Calculated properties

Formula	Symmetry	Case	Method	Remark	Result
trigonal Zn2Au2YSr	P-3m1	(11-20) slab, 9.1 Å thick film	vdW-DF2	doubtful: it includes the strain energy of another functional's geometry	E_surf 0.79 J m-2
orthorhombic Ga2AuPt	Pmc2_1	(010) slab, 12.7 Å thick film	HSE06	-	DOS within ~0.2 eV of E_F 0.208 states/eV per atom
tetragonal SnSc6MgN8	P-42m	substitutional Si on the N site (Si_N) (next to 1 Mg and 3 Sc), 1 of 16 replaced	PBEsol	-	theoretical occupied-unoccupied gap 0.000 eV
monoclinic Rh2AsBi	P2_1/c	-	r²SCAN	-	volume 18.5 Å3/atom
cubic Mn3Si	Fm-3m	substitutional Na on the Si site (Na_Si), 1 of 8 replaced	PBEsol	doubtful	DOS within ~0.4 eV of E_F 0.957 states/eV per atom; spin polarization P close to the Fermi level 70.22 %; net spin magnetic moment per cell 5.272 μB; maximum spin magnetic moment on a single atom 2.336 μB
trigonal Co2RaF6	P-31m	neutral Co vacancy defect (Vac_Co), 27 atoms per supercell	PBEsol	-	average outward relaxation of the first-neighbor shell around the defect 0.356 angstrom; max. displacement of host atoms 0.520 angstrom
1T-NbSe2	P-3m1	Pb substituting for Nb, 25% Pb	MN12-SX	-	DOS within ~0.4 eV of E_F 0.231 states/eV per atom
trigonal Zn2BeSeTe2	P3m1	-	PET-OMAD-S (machine-learned potential)	-	B_0 55 GPa
hexagonal CrNbSi	P-62m	-	r²SCAN	-	volume 13.9 Å3/atom
Sc3Ru3Ge2Si	P-62m	neutral Si-on-Ru antisite, 27-atom cell	rev-vdW-DF2	-	DOS within ~0.4 eV of E_F 0.398 states/eV per atom
hexagonal Ga3PdSc2	P6_3/mmc	-	PBEsol	-	formation enthalpy -0.74 eV per atom
orthorhombic GaTi3O	Cmcm	(110) slab, 11.8 Å thick film	HSE06	-	work function 3.49 eV
trigonal SnNiAuIn	P3m1	neutral Sn vacancy defect (Vac_Sn) (site 2 of 3), supercell size: 36 atoms, reference: pure elements	MACE-MPA-0 (machine-learned potential)	-	ΔE_f 1.80 eV
monoclinic VZrHfS6	Cm	two-dimensional (2D) nanosheet, 1 ML	LDA	-	theoretical energy band gap 0.00 eV
In2CrTeO8	Cmmm	(010) surface, 10.3 Å film	PBEsol	-	work function 6.10 eV
Fe3Sn	Pm-3m	(111) surface, 4.3 Å film	PBEsol+SOC	-	work function 4.59 eV
monoclinic Mo2W2V7	C2/m	-	HSE06	-	theoretical energy band gap 0.00 eV
hexagonal GaAuSc	P6_3/mmc	(11-20) slab, 4.4 Å thick film	r2SCAN+SOC	-	theoretical energy band gap 0.00 eV
trigonal Cu2AgPd3	P-3m1	-	r²SCAN	-	DOS within ~0.2 eV of E_F 0.447 states/eV per atom
monoclinic NbZr5C5	C2/m	substitutional Hf on the Zr site (Hf_Zr) (site 1 of 3), 1 of 15 replaced	HSE06	-	DOS within ~0.4 eV of E_F 0.256 states/eV per atom
Rh3Ni2CuAl6	C2/m	Ru substituting for Rh (site 1 of 2), 1 in 9	PBEsol	-	ΔE_sub 0.54 eV
tetragonal LaMg8	I4/mmm	(110) slab, 13.6 Å thick film	HSEsol	-	DOS within ~0.2 eV of E_F 0.523 states/eV per atom
orthorhombic MgCa3S2O2	Cmmm	-	r²SCAN	-	Θ_D (elastic) 546.6 K
cubic ZnRhRuTi	F-43m	-	r²SCAN	-	cell parameter a 6.051 angstrom; calculated density 9.510 g cm⁻³; average nearest-neighbor distance ⟨d_NN⟩ 2.620 angstrom; closest atom–atom distance 2.620 angstrom